Computed values

| Compound | Symmetry | Functional | Calculated energy gap between occupied and unoccupied states [eV] |
|---|---|---|---|
| CdSe | Fm-3m | optB88-vdW | 0.000 |